DFT results

We ran HSE06 on SnSr₂Ba₃S₆ (space group C2, monoclinic) and found that its energy of mixing from Ba5SnS6 and Sr5SnS6 in the C2/m structure is 6.572 meV/atom.